DFT results

| compound | space group | case | method | remark | energy of formation [eV] |
|---|---|---|---|---|---|
| TlTaF6 | R-3 | neutral H interstitial (H_{i}), pure-element reservoirs, 32-atom supercell | AM05 | doubtful: it includes the strain energy of another functional's geometry | 2.24 |
| Zr5Ti5Ge6 | Amm2 | neutral Ti vacancy (V_{Ti}) (5-fold site), pure-element reservoirs, 32-atom supercell | r²SCAN | - | 2.92 |
| HfSnSi2O8 | Cmmm | neutral antisite Hf on the Si sublattice (Hf_{Si}), pure-element reservoirs, 24-atom supercell | LDA | doubtful: it includes the strain energy of another functional's geometry | -2.29 |
| CdRhF6 | R-3 | neutral F vacancy (V_{F}), pure-element reservoirs, 32-atom supercell | r²SCAN+D3(BJ) | - | 3.25 |
| WCoGe2Si2 | P4/mmm | neutral antisite W on the Ge sublattice (W_{Ge}), pure-element reservoirs, 24-atom supercell | rMS-RPBEl | doubtful: it includes the strain energy of another functional's geometry | 1.57 |
| La2Ir4CuGa3 | P-4m2 | neutral antisite Ga on the Ir sublattice (Ga_{Ir}) (site 1 of 3), pure-element reservoirs, 30-atom supercell | r²SCAN+D3(BJ)-ATM | - | 0.80 |
| SrMgCu2Si2 | P-3m1 | neutral Cu-on-Si antisite, 24-atom cell, from the pure elements | r²SCAN+SOC | doubtful: it includes the strain energy of another functional's geometry | 0.68 |
| RbK3Au2P2 | Pm | neutral P vacancy (V_{P}) (site 1 of 2), pure-element reservoirs, 32-atom supercell | PBEsol | doubtful | 2.60 |
| Ti6VMoC4 | R3m | neutral C vacancy (Vac_{C}) (next to 6 Ti), pure-element reservoirs, 24-atom supercell | HSE06 | doubtful: it includes the strain energy of another functional's geometry | 2.98 |
| HgZn3STe3 | P3m1 | neutral Zn vacancy (V_{Zn}) (next to 4 Te), pure-element reservoirs, 32-atom supercell | MACE-MPA-0 (machine-learned potential) | - | 1.51 |
| Mg4Ga2N | I41/amd | neutral Mg vacancy (V_{Mg}) (9-fold site), pure-element reservoirs, 28-atom supercell | HSE06 | doubtful: it includes the strain energy of another functional's geometry | 1.51 |
| Pb5SSe3Te | Cm | neutral Se vacancy (site 2 of 3), 30-atom cell, from the pure elements | optB88-vdW | doubtful: it includes the strain energy of another functional's geometry | 2.16 |
| tantalum carbosulfide (Ta2CS2) | - | neutral C vacancy (V_{C}) in a sheet, pure-element reservoirs, 35-atom supercell | PET-OMat-S (machine-learned potential) | - | 1.83 |
| In2Ga2SSe3 | Pm | neutral antisite Se on the S sublattice (Se_{S}) (next to 3 Ga), pure-element reservoirs, 32-atom supercell | PET-OMat-S+D3(BJ) (machine-learned potential) | - | 0.18 |
| MnCoPd6 | P4/mmm | neutral Pd vacancy (V_{Pd}) (next to 4 Co and 8 Pd), pure-element reservoirs, 32-atom supercell | r²SCAN | - | 1.51 |
| Sc6In2N | Fm-3m | neutral native In interstitial (In_{i}), pure-element reservoirs, 36-atom supercell | optPBE-vdW | doubtful: it includes the strain energy of another functional's geometry | 3.23 |